First-principles data

amorphous Y2Si2O7 network, one N2 molecule, at one cell's bottleneck, in a ring of 2 Y, 3 Si and 5 O atoms, centred 1.1 Å from the nearest atom of the undisturbed glass, closest contact N to O 2.23 Å | PBE0-D3(BJ) on r²SCAN+rVV10 geometries (remark: not checked against measurements; a learned potential made the glass; bonds of the glass change; a lower path may be missing) | activation energy for permeation, from the gas phase to the top of the easiest path through the glass: 3.58 eV | diffusion barrier (highest point on the lowest-barrier path through the glass, relative to the lowest-energy site): 2.94 eV
amorphous GeS2 network, one Ne atom, at one cell's bottleneck, centred 2.5 Å from the nearest atom of the undisturbed glass, closest contact Ne to S 2.80 Å | r²SCAN+rVV10 (remark: not checked against measurements; a learned potential made the glass; the top is approximate, as no saddle converged) | activation energy for permeation, from the gas phase to the top of the easiest path through the glass: 0.31 eV | diffusion barrier (highest point on the lowest-barrier path through the glass, relative to the lowest-energy site): 0.44 eV | ΔE_ZPE for the barrier to permeation: 0.02 eV
amorphous Si:H at 10 at.% H concentration (cell composition H12Si108), one Kr atom | r²SCAN on r²SCAN+rVV10 geometries (remark: not checked against measurements; a learned potential made the glass; in some cells a lower path may be missing) | activation energy for permeation, from the gas phase to the top of the easiest path through the glass (median of 5 cells): 5.18 eV | activation energy for diffusion, from the most stable site to the top of the easiest path through the glass (median of 5 cells): 5.13 eV
amorphous TiO2, one triplet O2 molecule, at one cell's bottleneck, centred 1.35 Å from the nearest atom of the undisturbed glass, closest contact O to Ti 2.16 Å | r²SCAN on r²SCAN+rVV10 geometries (remark: not checked against measurements; a learned potential made the glass; bonds of the glass change; the search can miss sites where the gas takes an electron or reacts; what the saddle joins is unconfirmed; the gas is partly an ion, which semilocal DFT favours; some of the gas's spin passes to the glass; the barrier is only a lower bound for its path; a lower path may be missing; the top is approximate, as no saddle converged) | activation energy for permeation, from the gas phase to the top of the easiest path through the glass: 3.74 eV | diffusion barrier (highest point on the lowest-barrier path through the glass, relative to the lowest-energy site): 2.89 eV
amorphous GeSe2 network, one CH4 molecule, at one cell's bottleneck, centred 1.84 Å from the nearest atom of the undisturbed glass, closest contact H to Se 2.52 Å | r²SCAN on r²SCAN+rVV10 geometries (remark: not checked against measurements; a learned potential made the glass; the gas only turns or shifts at the saddle; the barrier is only a lower bound for its path; a lower path may be missing) | activation energy for permeation, from the gas phase to the top of the easiest path through the glass: 1.28 eV
amorphous Sc2O3 network, one He atom, at one cell's bottleneck, in a ring of 4 Sc and 4 O atoms, centred 1.5 Å from the nearest atom of the undisturbed glass, closest contact He to O 2.04 Å | rev-vdW-DF2 on r²SCAN+rVV10 geometries (remark: not checked against measurements; a learned potential made the glass) | activation energy for permeation, from the gas phase to the top of the easiest path through the glass: 1.42 eV | diffusion barrier (highest point on the lowest-barrier path through the glass, relative to the lowest-energy site): 0.91 eV
amorphous TiSi2O6, one CO molecule, at one cell's bottleneck, in a ring of 3 Ti, 3 Si and 6 O atoms, centred 2.06 Å from the nearest atom of the undisturbed glass, closest contact C to O 2.52 Å | PBE0-D3(BJ) on r²SCAN+rVV10 geometries (remark: not checked against measurements; a learned potential made the glass) | activation energy for permeation, from the gas phase to the top of the easiest path through the glass: 1.07 eV | diffusion barrier (highest point on the lowest-barrier path through the glass, relative to the lowest-energy site): 1.41 eV
amorphous LaAlO3 network, one N2 molecule | PBE0-D3(BJ) on r²SCAN+rVV10 geometries (remark: not checked against measurements; a learned potential made the glass; in some cells a lower path may be missing, or the gas only turns or shifts at the saddle, or one of the path's saddles is unconfirmed, so the barrier may be too low, or what the saddle joins is unconfirmed, or the barrier is only a lower bound for its path, or the top is approximate, as no saddle converged) | activation energy for permeation, from the gas phase to the top of the easiest path through the glass (median of 5 cells): 3.17 eV
amorphous MgSiO3, one triplet O2 molecule, at one cell's bottleneck, in a ring of 4 Mg, 2 Si and 6 O atoms, centred 1.98 Å from the nearest atom of the undisturbed glass, closest contact O to Mg 2.11 Å | r²SCAN+rVV10 (remark: not checked against measurements; a learned potential made the glass; bonds of the glass change; the search can miss sites where the gas takes an electron or reacts; counted from a lower form of the glass; the gas is partly an ion, which semilocal DFT favours) | activation energy for permeation, from the gas phase to the top of the easiest path through the glass: 2.04 eV | diffusion barrier (highest point on the lowest-barrier path through the glass, relative to the lowest-energy site): 2.35 eV | ΔE_ZPE for the barrier to permeation: 0.06 eV
amorphous CaMgSi2O6, one H2O molecule, at one cell's bottleneck, in a ring of 3 Mg, 2 Si and 5 O atoms, centred 1.52 Å from the nearest atom of the undisturbed glass, closest contact H to O 1.54 Å | r²SCAN+rVV10 (remark: not checked against measurements; a learned potential made the glass; bonds of the glass change; for the intact gas, which may also react with the glass; one of the path's saddles is unconfirmed, so the barrier may be too low; a lower path may be missing) | activation energy for permeation, from the gas phase to the top of the easiest path through the glass: 0.29 eV | diffusion barrier (highest point on the lowest-barrier path through the glass, relative to the lowest-energy site): 1.71 eV | ΔE_ZPE for the barrier to permeation: 0.13 eV
amorphous SiO2 of low density, one NO molecule, at one cell's bottleneck, in a ring of 9 Si and 9 O atoms, centred 2.59 Å from the nearest atom of the undisturbed glass, closest contact O to O 2.72 Å | rev-vdW-DF2 on r²SCAN+rVV10 geometries (remark: not checked against measurements; the glass is a bond-switching model; the search can miss sites where the gas takes an electron or reacts) | activation energy for permeation, from the gas phase to the top of the easiest path through the glass: -0.06 eV | diffusion barrier (highest point on the lowest-barrier path through the glass, relative to the lowest-energy site): 0.19 eV